Calculated properties

monoclinic Ru<sub>6</sub>PdPt<sub>6</sub>Au<sub>8</sub> (C2/m) by r2SCAN meta-GGA -> magnetization M 0.00 Bohr magnetons per atom